MoMn2B4 (Immm), (100) surface, 4.5 Å film by BEEF-vdW => density of states within about 0.2 eV of the Fermi level 0.527 states/eV per atom, spin polarisation near the Fermi level 27.87 %, largest spin moment on one atom 2.660 μB
orthorhombic intermetallic Pt₅In (Cmmm, orthorhombic), (010)-oriented surface, 17.9 Å thin film by DFT-r2SCAN => density of states within about 0.2 eV of the Fermi level 0.878 states/eV per atom
tetragonal intermetallic AuHf (P4/nmm, tetragonal), (001)-oriented surface, 18.8 Å thin film by DFT-r2SCAN => density of states within about 0.2 eV of the Fermi level 0.566 states/eV per atom
rhombohedral intermetallic IrRh₂NiAl₄ (R3̄m, rhombohedral), (101̄0)-oriented surface, 6.0 Å thin film by DFT-PBEsol => density of states within about 0.2 eV of the Fermi level 0.287 states/eV per atom
strontium platinum copper silicide (SrPt₂CuSi₂), thin (101̄0)-oriented layer, ≈11-Å-thick layer, indices in the ordered crystal's lattice basis by DFT-PBEsol (remark: doubtful) => density of states within about 0.2 eV of the Fermi level 0.369 states/eV per atom
SrLa4Pt4, (100) film, about 10 Å thick (on the ordered crystal's own axes) by rVV10 => density of states within about 0.2 eV of the Fermi level 0.631 states/eV per atom
monoclinic BS₂Se₃Y₆ (C2/m, monoclinic), (010)-oriented surface, 17.6 Å thin film by HISS => density of states within about 0.2 eV of the Fermi level 0.333 states/eV per atom
TiNi3 (I4/mmm) by TM => density of states within about 0.2 eV of the Fermi level 0.787 states/eV per atom, mean Fermi velocity 2.231 10⁵ m/s